Simulation summary

r²SCAN gives barium molybdate (P6̄) a calculated band gap Eg of 2.73 eV. In experiments on BaMoO4 (scheelite, I41/a), the optical gap is 4.47 eV (powder, ball-milled 30 min at 850 rpm, crystallite size 27 nm, UV-Vis absorption).
HSE gives Zr₂HS₃Br₃ (P1) a calculated band gap Eg of 2.97 eV.
HSE gives PtSnS (Pca2₁) a calculated band gap Eg of 1.06 eV.
HSE06+D3 predicts that RbSrSb (Pnma) has a calculated band gap Eg of 2.25 eV.